B hop (q = +1) along Si³⁺-O-Si³⁺ bridge 21 in model E of the SiO2/Si(110) interface (∠Si-O-Si = 139°) | HSE06 | ΔEf referenced to the atom in the Si crystal and the host at the same charge q 1.22 eV | reaction energy of the hop -0.152 eV | migration energy 1.59 eV
lithium diffusion via the O–Si⁴⁺–O path around site 30 (∠Si–O–Si = 153° and 157°) in Si(001)/SiO2 interface model B with a net charge of +1 | HSE06 | ΔEf referenced to the atom in the Si crystal and the host at the same charge q -2.53 eV | reaction energy of the hop -0.145 eV | migration energy 0.294 eV
P hopping along Si³⁺-O-Si³⁺ at a Si(111)/SiO2 interface, model A (across 14: Si-O-Si 136°) at -7.0% strain with charge +1 | HSE06 | ΔEf referenced to the atom in the Si crystal and the host at the same charge q 3.00 eV | reaction energy of the hop 0.208 eV | migration energy 0.85 eV
B hopping along Si²⁺-O-Sn(for Si³⁺) at a Si(001)/SiO2 interface, model B (across 19: Si-O-Si 148°) at -1.2% strain with charge +1 | HSE06 (VASP, on relaxed structures) | ΔEf referenced to the atom in the Si crystal and the host at the same charge q 0.845 eV | reaction energy of the hop -0.179 eV
magnesium defect of charge +2 moving along an O-Si⁴⁺-O unit in the amorphous SiO2 network (structure A, around site 41, 128° and 150° Si-O-Si bridges) | HSE06 | ΔEf referenced to the atom in the Si crystal and the host at the same charge q -11.9 eV | reaction energy of the hop -0.0167 eV
O hopping along Si³⁺-O-Si⁴⁺ at a Si(111)/SiO2 interface, model A (across 22: Si-O-Si 141°) at -2.4% strain with charge -1 | PET-MAD (a learned potential) | ΔEf referenced to the atom in the Si crystal and the host at the same charge q 4.99 eV | reaction energy of the hop 0.000 eV
interfacial H diffusion step along O-Si⁴⁺-O in thick Si(001)/SiO2 (model D, site 16, θ(Si-O-Si) = 131° and 139°, q = +1) | PET-MAD (a learned potential) | ΔEf referenced to the atom in the Si crystal and the host at the same charge q -0.368 eV | reaction energy of the hop 0.571 eV
Si(111)/SiO2 interfacial F hop (path Si⁰-Si³⁺-O, model A, entry #45, r(Si-Si) = 2.36 Å, θ(Si-O-Si) = 141°, charge -1) | HSE06 | ΔEf referenced to the atom in the Si crystal and the host at the same charge q -0.883 eV | reaction energy of the hop -1.51 eV | migration energy 0 eV
Se hopping along O-Si⁴⁺-O in amorphous SiO2, model B (around 110: Si-O-Si 144° and 135°) at -2.1% strain with charge -1 | HSE06 | ΔEf referenced to the atom in the Si crystal and the host at the same charge q -0.483 eV | reaction energy of the hop 2.40 eV | migration energy 2.40 eV